Formula; Space group; Functional; Remark; Result
orthorhombic FeW3; Cmmm; r²SCAN + SOC; -; "magnetic anisotropy energy density 0.55 MJ/m³; magneto-crystalline anisotropy energy E_MCA 0.21 meV per magnetic atom"
hexagonal Mo3WTe6Se2; P-6m2; r²SCAN + SOC; The undoped crystal's own electrons and holes change the coefficient by 10 μV/K or more up to 10¹⁹ per cm³ at 600 K and up to 10²⁰ at 900 K, and the second set's often at heavier doping and lower temperature too. Those values, of which some even have their sign reversed, hang on the gap, and on giving electrons and holes the same relaxation time. r2SCAN usually makes a gap too narrow; undoped c-axis Seebeck coefficient at 300 K 863 μV/K